First-principles data

With r²SCAN, we obtain for BaInGa₃ [I4mm] a ⟨V_Bader⟩(Ba) of 27.4 Å3, a ⟨V_Bader⟩(In) of 27.0 Å3 and a ⟨V_Bader⟩(Ga) of 22.7 Å3. With r²SCAN, we obtain for Sc₆Zn₅Ge [Cmmm] a rigidity modulus of 48.2 GPa, a modulus of elasticity of 122 GPa, a Poisson's ratio σ of 0.26, a D_calc of 5.03 g/cm^3, an inverse volume compressibility of 84.5 GPa and a universal anisotropy of 1.3. With r²SCAN, we obtain for trirutile ZnTa₂O₆ a ⟨V_Bader⟩(Zn) of 8.8 Å3, a ⟨V_Bader⟩(Ta) of 8.9 Å3 and a ⟨V_Bader⟩(O) of 12.8 Å3. With r²SCAN, we obtain for ordered ZnSe₀.₅S₀.₅ [R3m] a rigidity modulus of 32.6 GPa, a modulus of elasticity of 84.9 GPa, a Poisson's ratio σ of 0.30, a D_calc of 4.75 g/cm^3, an inverse volume compressibility of 71.1 GPa and a universal anisotropy of 0.85. Calculations on Pd₂AgAs [Cmcm] with r²SCAN yield an elastic constant C11 of 119 GPa, an elastic constant C12 of 115 GPa, an elastic constant C13 of 119 GPa, an elastic constant C22 of 153 GPa, an elastic constant C23 of 110 GPa and an elastic constant C33 of 210 GPa. With r2SCAN+U, we obtain for SrLaNiTaO₆ [Cm] a number of electrons in occupied 5d states per La atom of 1.1, a VBM-referenced center of mass of the occupied La 5d partial DOS of -3.39 eV, a number of electrons in occupied 4f states per La atom of 0.2, a VBM-referenced center of mass of the occupied La 4f partial DOS of -2.41 eV, a number of electrons in occupied 3d states per Ni atom of 8.2 and a VBM-referenced center of mass of the occupied Ni 3d partial DOS of -2.73 eV. With r2SCAN+rVV10, we obtain for CsTl₂SbO₄ [Pmn2₁] a minimum antimony–oxygen bond distance d_min of 1.86 Å, a minimum thallium–oxygen bond distance d_min of 2.46 Å and a minimum cesium–oxygen bond distance d_min of 2.96 Å. With r²SCAN, we obtain for Mg2NbGa4 [I4/mmm] a volume per atom of 18 A^3/atom. Calculations on Sc2BiTe [Pbcm] with r2SCAN+rVV10 yield a minimum scandium–bismuth bond distance d_min of 2.97 Å and a minimum scandium–tellurium bond distance d_min of 2.97 Å. With r²SCAN, we obtain for Zr₂Pd₄Au₃ [C2/m] an enthalpy of formation of -0.7 eV per atom. With r2SCAN+rVV10 shifted to the HSE06 gap, we obtain for CdSnSbP [Cc] an index of refraction along c at a wavelength of 589 nm of 3.56, a b-axis refractive index at 589 nm of 4.35 and an index of refraction for 589 nm light polarized perpendicular to the bc-plane of 4.55. Calculations on Ti₄Sn₂C [I4/mmm] with r²SCAN yield a number of electrons in occupied 3d states per Ti atom of 2.9, a band center ε_3d − EF of occupied Ti states of -1.99 eV, a number of electrons in occupied 5s states per Sn atom of 1.4, a band center ε_5s − EF of occupied Sn states of -7.94 eV, a number of electrons in occupied 5p states per Sn atom of 3.2 and a band center ε_5p − EF of occupied Sn states of -2.65 eV. With r2SCAN+U, we obtain for orthorhombic ErCoO₃ a Vzz(Co) of -1.74 ×10²¹ V/m², a (Vxx − Vyy)/Vzz at the Co site of 0.96, a magnitude of CQ(Co) of 17.6 MHz and a position of the highest-frequency peak in the cobalt NQR spectrum of 3.40 MHz. Calculations on Rb₈Ni₃O₈ [C2/m] with HSE yield a theoretical minimum direct band gap of 2.72 eV. Calculations on Y₂Pd₂Zn₃ [C2/m] with r²SCAN (remark: metallic, and in good metals electrons carry most of the heat) yield a B/G of 2.82, a speed of longitudinal sound waves of 4.34 km s⁻¹, a transverse sound velocity of 2.13 km s⁻¹, an average speed of sound of 2.39 km s⁻¹, a ΘD of 268 K and a κph,min of 0.68 W/mK. Calculations on CaBi₂O₄ [C2/c] with r²SCAN yield a K0 of 32 GPa. Calculations on Sc₄RhPd₂In [R-3m] with r²SCAN yield a reflection dip wavelength λ_dip of 440 nm and a reflectance at the dip of 33 %. Calculations on YMg₂Cu₂ [I4/mmm] with r²SCAN yield a ħω_p of 6.16 eV, an rms electron group velocity at EF of 7.02 ×10⁵ m/s, a product of electrical resistivity ρ and carrier mean free path λ of 9.43 ×10⁻¹⁶ Ω m², a minimum plasma energy ħω_p of 6.04 eV, a largest principal value of ωp of 6.23 eV and a ρλ product along the best axis of 8.93 ×10⁻¹⁶ Ω m². With r²SCAN, we obtain for MnFe₂Ru [I4/mmm] a K0 of 156 GPa. Calculations on CrTcO₄Cl [P-1] with r2SCAN+U shifted to the HSE06 gap yield a theoretical E_onset − Eg of 0.13 eV, an optical absorption edge at 10 μm⁻¹ (direct transitions only) of 2.12 eV, an α_direct at λ = 589 nm of 8.9 per μm and a theoretical maximum power conversion efficiency of a 0.5 μm thick solar cell from direct absorption of 23.1 %. Calculations on ordered TaW₀.₅Mo₀.₅ [P4/mmm] with r²SCAN yield an ε2^inter(3 eV) of 18 and an ε2^inter(5 eV) of 21. With r²SCAN, we obtain for Cu₂NiSiS₄ [Fmm2] a rigidity modulus of 37.0 GPa, a modulus of elasticity of 97.3 GPa, a Poisson's ratio σ of 0.31, a D_calc of 4.08 g/cm^3, an inverse volume compressibility of 87.3 GPa and a universal anisotropy of 0.91. With r²SCAN, we obtain for WMnPd6 [P4/mmm] a magnitude of ms(W) with SOC of 0.22 Bohr magnetons, a magnitude of ms(Mn) with SOC of 4.30 Bohr magnetons and a total spin moment (SOC included) of 5.10 μB per formula unit. With r²SCAN, we obtain for Y₂Ni₃AgSi₄ [P-4m2] a volume per atom of 16 A^3/atom. With r²SCAN, we obtain for Mo₃Cr [Fm-3m] a CIELAB lightness L* of 82, a CIELAB a* (+ red, − green) of -1, a color parameter b* of -1 and a chroma (C*ab) of 1. Calculations on V₂CoNi [P4/mmm] with r²SCAN yield an enthalpy of formation of -0.1 eV per atom. With r²SCAN, we obtain for Sr₂CaGeO [P4/mmm] a magnitude of CQ(Ca) of 4.74 MHz, a position of the highest-frequency peak in the calcium NQR spectrum of 1.02 MHz, a Vzz(Ge) of -4.83 ×10²¹ V/m², a (Vxx − Vyy)/Vzz at the Ge site of 0.00, a magnitude of CQ(Ge) of 22.9 MHz and a position of the highest-frequency peak in the germanium NQR spectrum of 3.82 MHz. With r²SCAN, we obtain for ThTiAsO [P4/nmm] a net magnetic moment μ of 0.0 μ_B/atom. Calculations on EuMgRuH₆ [F-43m] with r²SCAN yield a hull distance of 39 meV per atom, an energy of cohesion of 3.19 eV per atom and a D_calc of 5.32 g/cm^3. With r2SCAN+rVV10, we obtain for the 193Ir Mössbauer spectrum of Sr2FeIr [R3m] an iridium isomer shift referenced to metallic iridium of 2.36 mm/s. With r²SCAN, we obtain for ordered MgIn₂.₅Ga₀.₅ [Cmcm] an ε2^inter(0.5 eV) of 181, an ε2^inter(0.75 eV) of 123, an ε2^inter(1 eV) of 85, an ε2^inter(1.25 eV) of 64, an ε2^inter(1.5 eV) of 41 and an ε2^inter(2 eV) of 20. Calculations on Ca2MoN3 [P-1] with r²SCAN yield a hull distance of 68 meV per atom, an energy of cohesion of 5.13 eV per atom and a D_calc of 4.01 g/cm^3.